DFT-LDA predicts that Ca₄AlGa₃O₁₀ (Fmm2) (remark: doubtful: it includes the strain energy of another functional's geometry) has an energy of mixing ΔE_mix (reference states: Ca₂Al₂O₅ and Ca₂Ga₂O₅, both in space group Fmmm) of 10.76 meV/atom.